Q: What does r2SCAN+SOC give for TaIr (Pmma) (remark: not checked against measurements; the lattice has imaginary phonons at 295 K in one or more functionals)?
A: The Fermi surface area (both spin channels included) is 32.4 Å⁻², the ⟨vF⟩ is 4.94 ×10⁵ m/s and the Fermi-level DOS per atom is 0.737 states/(eV atom).